compound & symmetry & case & theory & remark & WF [eV] \\
\hline
UBN & Cmcm, no. 63 & (100)-oriented surface, d_slab = 3.5 Å & r2SCAN+SOC & - & 3.22 \\
CaLa & - & slab cut parallel to the (110) plane, parent-cubic {100} orientation, with a thickness of about 10 Å & BEEF-vdW & - & 2.96 \\
Ti2VGe2 & P4/mbm & (100) surface, 6.5 Å film & BEEF-vdW & - & 4.21 \\
Sc2ZnGa & Fm-3m, no. 225 & (110)-oriented surface, d_slab = 7.0 Å & DFT-HSE06 & - & 4.05 \\
TiAu2 & I4/mmm, no. 139 & (101)-oriented surface, d_slab = 9.5 Å & DFT-HSE06 & doubtful & 4.75 \\
InAl8 & I4/mmm & (001) surface, 4.0 Å film & TASK & - & 4.37 \\
YPtAg & - & slab cut parallel to the (010) plane, ~14 Å thick, indexed on the ordered crystal's axes, outermost Y replaced by Nd & DFT-PBEsol & - & 2.20 \\
HfV6Sn6 & P6/mmm, no. 191 & (10-11)-oriented surface, d_slab = 4.1 Å & optB88-vdW & - & 4.50 \\